DFT results

At the r²SCAN + spin-orbit coupling level, valence-band holes in ilmenite zinc tin trioxide shows a Seebeck coefficient at 600 K (doping 1e+18 per cm³) of 866 μV/K, a Seebeck coefficient at 600 K (doping 1e+19 per cm³) of 668 μV/K, a Seebeck coefficient at 600 K (doping 1e+20 per cm³) of 469 μV/K and a Seebeck coefficient at 600 K (doping 1e+21 per cm³) of 272 μV/K. At the HSE06 + spin-orbit coupling level, valence-band holes in Ag$_{6}$MgF$_{8}$ (R-3, no. 148) (remark: The holes are so heavy that they may hop rather than move in bands, which the calculation assumes) shows a Seebeck coefficient at 600 K (doping 1e+18 per cm³) of 890 μV/K, a Seebeck coefficient at 600 K (doping 1e+19 per cm³) of 692 μV/K, a Seebeck coefficient at 600 K (doping 1e+20 per cm³) of 493 μV/K and a Seebeck coefficient at 600 K (doping 1e+21 per cm³) of 294 μV/K. At the HSE06 + spin-orbit coupling level, electron carriers in Ca$_{5}$As$_{4}$ (Cmce, no. 64) shows a Seebeck coefficient at 600 K (doping 1e+18 per cm³) of -738 μV/K, a Seebeck coefficient at 600 K (doping 1e+19 per cm³) of -552 μV/K, a Seebeck coefficient at 600 K (doping 1e+20 per cm³) of -354 μV/K and a Seebeck coefficient at 600 K (doping 1e+21 per cm³) of -151 μV/K. At the r²SCAN + spin-orbit coupling level, holes in Li3Ag2Ge3 (Pn-3m) (remark: The undoped crystal's own electrons and holes change the coefficient by 10 μV/K or more up to 10²¹ per cm³ at 300 K, up to 10²¹ at 600 K and up to 10²¹ at 900 K, and the second set's often at heavier doping and lower temperature too. Those values, of which some even have their sign reversed, hang on the overlap, and on giving electrons and holes the same relaxation time. r2SCAN can close a real gap. HSE06 gives these bands no gap) shows a Seebeck coefficient at 600 K (doping 1e+18 per cm³) of -19 μV/K, a Seebeck coefficient at 600 K (doping 1e+19 per cm³) of -19 μV/K, a Seebeck coefficient at 600 K (doping 1e+20 per cm³) of -17 μV/K and a Seebeck coefficient at 600 K (doping 1e+21 per cm³) of 8 μV/K. At the r²SCAN + spin-orbit coupling level, electron carriers in CsSi(P$_{2}$O$_{7}$)F (P2$_{1}$, no. 4) shows a Seebeck coefficient at 600 K (doping 1e+18 per cm³) of -501 μV/K, a Seebeck coefficient at 600 K (doping 1e+19 per cm³) of -305 μV/K and a Seebeck coefficient at 600 K (doping 1e+20 per cm³) of -129 μV/K. According to HSE06 + spin-orbit coupling, electron carriers in ordered Ga$_{0.25}$Al$_{1.75}$O$_{3}$ (R-3, no. 148) has a Seebeck coefficient at 600 K (doping 1e+18 per cm³) of -467 μV/K, a Seebeck coefficient at 600 K (doping 1e+19 per cm³) of -273 μV/K and a Seebeck coefficient at 600 K (doping 1e+20 per cm³) of -106 μV/K. According to HSE06 + spin-orbit coupling, electron carriers in Cd$_{2}$As$_{3}$I (C2/c, no. 15) has a Seebeck coefficient at 600 K (doping 1e+18 per cm³) of -495 μV/K, a Seebeck coefficient at 600 K (doping 1e+19 per cm³) of -300 μV/K, a Seebeck coefficient at 600 K (doping 1e+20 per cm³) of -136 μV/K and a Seebeck coefficient at 600 K (doping 1e+21 per cm³) of -47 μV/K. According to r²SCAN + spin-orbit coupling, holes in LaY2In3Te6 (C2/m) (remark: The undoped crystal's own electrons and holes change the coefficient by 10 μV/K or more up to 10¹⁸ per cm³ at 300 K, up to 10¹⁹ at 600 K and up to 10¹⁹ at 900 K, and the second set's often at heavier doping and lower temperature too. Those values hang on the gap, and on giving electrons and holes the same relaxation time. r2SCAN usually makes a gap too narrow. HSE06 gives these bands a gap of 0.28 eV) has a Seebeck coefficient at 600 K (doping 1e+18 per cm³) of 76 μV/K, a Seebeck coefficient at 600 K (doping 1e+19 per cm³) of 132 μV/K and a Seebeck coefficient at 600 K (doping 1e+20 per cm³) of 59 μV/K. At the HSE06 + spin-orbit coupling level, electron carriers in AgCuInGaTe$_{4}$ (I-4, no. 82) shows a Seebeck coefficient at 600 K (doping 1e+18 per cm³) of -289 μV/K, a Seebeck coefficient at 600 K (doping 1e+19 per cm³) of -132 μV/K and a Seebeck coefficient at 600 K (doping 1e+20 per cm³) of -91 μV/K. According to r²SCAN + spin-orbit coupling, holes in RhSi (Pnma) (remark: The undoped crystal's own electrons and holes change the coefficient by 10 μV/K or more up to 10²¹ per cm³ at 300 K, up to 10²¹ at 600 K and up to 10²¹ at 900 K, and the second set's often at heavier doping and lower temperature too. Those values, of which some even have their sign reversed, hang on the overlap, and on giving electrons and holes the same relaxation time. HSE06 gives these bands no gap) has a Seebeck coefficient at 600 K (doping 1e+18 per cm³) of -20 μV/K, a Seebeck coefficient at 600 K (doping 1e+19 per cm³) of -20 μV/K, a Seebeck coefficient at 600 K (doping 1e+20 per cm³) of -19 μV/K and a Seebeck coefficient at 600 K (doping 1e+21 per cm³) of -12 μV/K. According to r²SCAN + spin-orbit coupling, CB electrons in triclinic UH12C8O6 (P-1) (remark: The electrons are so heavy that they may hop rather than move in bands, which the calculation assumes) has a Seebeck coefficient at 600 K (doping 1e+18 per cm³) of -786 μV/K, a Seebeck coefficient at 600 K (doping 1e+19 per cm³) of -588 μV/K, a Seebeck coefficient at 600 K (doping 1e+20 per cm³) of -389 μV/K and a Seebeck coefficient at 600 K (doping 1e+21 per cm³) of -183 μV/K. According to HSE06 + spin-orbit coupling, holes in BaMg2Hf2O7 (I4/mmm) has a Seebeck coefficient at 600 K (doping 1e+18 per cm³) of 718 μV/K, a Seebeck coefficient at 600 K (doping 1e+19 per cm³) of 520 μV/K, a Seebeck coefficient at 600 K (doping 1e+20 per cm³) of 322 μV/K and a Seebeck coefficient at 600 K (doping 1e+21 per cm³) of 131 μV/K. At the r²SCAN + spin-orbit coupling level, valence-band holes in famatinite (Cu$_{3}$SbS$_{4}$) (remark: The undoped crystal's own electrons and holes change the coefficient by 10 μV/K or more up to 10²¹ per cm³ at 300 K, up to 10²¹ at 600 K and up to 10²¹ at 900 K, and the second set's often at heavier doping and lower temperature too. Those values hang on the overlap, and on giving electrons and holes the same relaxation time. r2SCAN can close a real gap. HSE06 gives these bands a gap of 0.43 eV) shows a Seebeck coefficient at 600 K (doping 1e+18 per cm³) of 41 μV/K, a Seebeck coefficient at 600 K (doping 1e+19 per cm³) of 42 μV/K, a Seebeck coefficient at 600 K (doping 1e+20 per cm³) of 52 μV/K and a Seebeck coefficient at 600 K (doping 1e+21 per cm³) of 82 μV/K. At the HSE06 + spin-orbit coupling level, holes in CuZn2GaTe4 (I-42m) shows a Seebeck coefficient at 600 K (doping 1e+18 per cm³) of 537 μV/K, a Seebeck coefficient at 600 K (doping 1e+19 per cm³) of 341 μV/K, a Seebeck coefficient at 600 K (doping 1e+20 per cm³) of 162 μV/K and a Seebeck coefficient at 600 K (doping 1e+21 per cm³) of 56 μV/K. According to r²SCAN + spin-orbit coupling, electron carriers in caesium guanidinate (Pnma, no. 62) has a Seebeck coefficient at 600 K (doping 1e+18 per cm³) of -747 μV/K, a Seebeck coefficient at 600 K (doping 1e+19 per cm³) of -548 μV/K, a Seebeck coefficient at 600 K (doping 1e+20 per cm³) of -349 μV/K and a Seebeck coefficient at 600 K (doping 1e+21 per cm³) of -146 μV/K. At the r²SCAN + spin-orbit coupling level, valence-band holes in Ag$_{3}$ZrF$_{7}$ (Cm, no. 8) (remark: The holes are so heavy that they may hop rather than move in bands, which the calculation assumes) shows a Seebeck coefficient at 600 K (doping 1e+18 per cm³) of 842 μV/K, a Seebeck coefficient at 600 K (doping 1e+19 per cm³) of 643 μV/K, a Seebeck coefficient at 600 K (doping 1e+20 per cm³) of 445 μV/K and a Seebeck coefficient at 600 K (doping 1e+21 per cm³) of 245 μV/K.